| formula | symmetry | case | method | nearest-neighbor Sb-Se distance (charge state +3) [angstrom] | off-centre displacement of the Sb atom at charge +3 [angstrom] | nearest-neighbor Sb-Zn distance (charge state +2) [angstrom] | off-centre displacement of the Sb atom at charge +2 [angstrom] | nearest-neighbor Sb-Zn distance (charge state +1) [angstrom] | off-centre displacement of the Sb atom at charge +1 [angstrom] |
|---|---|---|---|---|---|---|---|---|---|
| ordered Mg₀.₁₂₅Zn₀.₈₇₅Se | F4̄3m | antimony incorporated on the selenium sublattice (Sb_Se), ordered alloy, 16e Wyckoff site, 4-fold Zn coordination, average bond length 2.47 Å | DD-RSH-CAM | 2.65 | 1.25 | 2.65 | 0.75 | 2.60 | 0.08 |